Computed values

## Mn2CoB2 (space group P4/mbm, tetragonal)
r2SCAN meta-GGA results
mass density: 6.97 g/cm^3
decomposition energy (negative if stable): 9 meV per atom
cohesive energy Ec: 5.12 eV/atom
total DOS at the Fermi energy: 0.34 per eV per atom

## Y2Ag5Al5 (space group Pmmm, orthorhombic)
r2SCAN meta-GGA results
mass density: 6.27 g/cm^3
decomposition energy (negative if stable): -1 meV per atom
cohesive energy Ec: 3.73 eV/atom
total DOS at the Fermi energy: 0.28 per eV per atom

## Na4Ti5O12 (space group P-3)
r2SCAN meta-GGA results
mass density: 3.73 g/cm^3
decomposition energy (negative if stable): -14 meV per atom
cohesive energy Ec: 5.93 eV/atom

## K2HgGeS4 (space group I-42m, tetragonal)
r²SCAN+rVV10 results
mass density: 4.12 g/cm^3
decomposition energy (negative if stable): 4 meV per atom
cohesive energy Ec: 3.26 eV/atom

## TlIn2GaTe4 (space group I222, orthorhombic)
r²SCAN+rVV10 results
mass density: 6.71 g/cm^3
decomposition energy (negative if stable): 46 meV per atom
cohesive energy Ec: 2.99 eV/atom

## Cu2SnSe2S (space group Cmc21, orthorhombic)
DFT (PBEsol) results
mass density: 5.57 g/cm^3
decomposition energy (negative if stable): 45 meV per atom
total DOS at the Fermi energy: 0.03 per eV per atom

## Y5GaSe5 (space group C2/m)
r2SCAN meta-GGA results
mass density: 5.15 g/cm^3
decomposition energy (negative if stable): 31 meV per atom
cohesive energy Ec: 5.19 eV/atom
total DOS at the Fermi energy: 0.10 per eV per atom

## wolframite-type MnMoO4 (space group P2/c)
r²SCAN+U results
mass density: 5.20 g/cm^3
decomposition energy (negative if stable): -78 meV per atom
measured: MnMoO4 (C2/m): density 4.05 g/cm³

## Sm2Se2S (space group Cmcm)
r²SCAN+rVV10 results
mass density: 6.30 g/cm^3
decomposition energy (negative if stable): 17 meV per atom

## YNi2Ga5 (space group Immm)
r2SCAN meta-GGA results
mass density: 7.22 g/cm^3
decomposition energy (negative if stable): 49 meV per atom
cohesive energy Ec: 3.96 eV/atom
total DOS at the Fermi energy: 0.28 per eV per atom

## Mn5FeCo6 (space group Cmmm, orthorhombic)
r2SCAN meta-GGA results
mass density: 8.27 g/cm^3
decomposition energy (negative if stable): 59 meV per atom
cohesive energy Ec: 4.22 eV/atom
total DOS at the Fermi energy: 0.70 per eV per atom

## Zr6P2O (space group C2/m, monoclinic)
r2SCAN meta-GGA results
mass density: 6.49 g/cm^3
decomposition energy (negative if stable): 24 meV per atom
cohesive energy Ec: 6.29 eV/atom
total DOS at the Fermi energy: 0.52 per eV per atom

## YCuGa3 (space group I-4m2)
r2SCAN meta-GGA results
mass density: 6.86 g/cm^3
decomposition energy (negative if stable): 9 meV per atom
cohesive energy Ec: 3.84 eV/atom
total DOS at the Fermi energy: 0.20 per eV per atom

## defect chalcopyrite CdGa2Se4
r²SCAN+rVV10 results
mass density: 5.28 g/cm^3
decomposition energy (negative if stable): -18 meV per atom
cohesive energy Ec: 3.33 eV/atom
measured: density 5.32 g/cm³ (defect chalcopyrite)

## Ca5Al2Bi6 (space group Pbam, orthorhombic)
r²SCAN+rVV10 results
mass density: 6.31 g/cm^3
decomposition energy (negative if stable): -7 meV per atom
cohesive energy Ec: 3.36 eV/atom
total DOS at the Fermi energy: 0.18 per eV per atom

## CuCd6 (space group Cmcm)
r2SCAN meta-GGA results
mass density: 8.74 g/cm^3
decomposition energy (negative if stable): 15 meV per atom
cohesive energy Ec: 1.46 eV/atom
total DOS at the Fermi energy: 0.29 per eV per atom